Simulation summary

DFT (r2SCAN) run on Cd₃Be₂Se₅ in #44 finished: harmonic average of the effective mass of holes over crystal directions = 0.352 m_0
GLLB-SC run on MgBeGe₂P₄ in #82 finished: harmonic average of the effective mass of holes over crystal directions = 0.321 m_0
mBJ run on C₁₀H₅Cl₂NO₂ in #2, at 2 GPa (remark: doubtful) finished: harmonic average of the effective mass of holes over crystal directions = 5.385 m_0
r2SCAN-L run on CO2-III in Cmce, +2.4% uniaxial strain along [100] finished: harmonic average of the effective mass of holes over crystal directions = 3.527 m_0
GLLB-SC run on Zn₄S₂SeTe in #156, +2% strain along [0001], no Poisson relaxation finished: harmonic average of the effective mass of holes over crystal directions = 0.303 m_0
DFT-PBEsol run on Ga₂Al₂NP₃ in #156, -1.5% strain applied along the [0001] axis (remark: doubtful: the gap is so narrow that the bands may be inverted) finished: harmonic average of the effective mass of holes over crystal directions = 0.321 m_0
DFT (r2SCAN) run on Pb₄SSeTe₂ in #123 finished: harmonic average of the effective mass of holes over crystal directions = 0.107 m_0
DFT-PBEsol run on KZnCoH₆ in #149, at 5 GPa finished: harmonic average of the effective mass of holes over crystal directions = 1.445 m_0
r2SCAN+D3(BJ)-ATM run on C₂₀H₈S₂ in #14 (remark: doubtful) finished: harmonic average of the effective mass of holes over crystal directions = 2.689 m_0
DFT (r2SCAN) run on K3LuH2F4 in C2/m (remark: doubtful) finished: harmonic average of the effective mass of holes over crystal directions = 1.741 m_0
DFT (LDA) run on C3H6N8 in P-1 (remark: doubtful) finished: harmonic average of the effective mass of holes over crystal directions = 2.837 m_0
N12 run on In₂Al₂PSb₃ in #115 finished: harmonic average of the effective mass of holes over crystal directions = 0.118 m_0, GH = 29.38 GPa, aggregate Young's modulus Y (VRH) = 74.59 GPa, C11 = 98.87 GPa, C12 = 22.36 GPa